Tb3Au5Zn (Cmcm, No. 63) / r2SCAN / terbium 5d density of states at the Fermi energy per eV per terbium atom 1.12 / gold 5d density of states at the Fermi energy per eV per gold atom 0.060 / zinc 3d density of states at the Fermi energy per eV per zinc atom 0.009
In4GeS3 (Pmmn) / r2SCAN+rVV10 / 5s-projected electron count per In site in the occupied bands 1.2 / centre of gravity of the occupied In 5s states with respect to the Fermi energy -5.48 eV / 5p-projected electron count per In site in the occupied bands 1.4 / 4s-projected electron count per Ge site in the occupied bands 1.3 / centre of gravity of the occupied Ge 4s states with respect to the Fermi energy -9.04 eV / 4p-projected electron count per Ge site in the occupied bands 3.0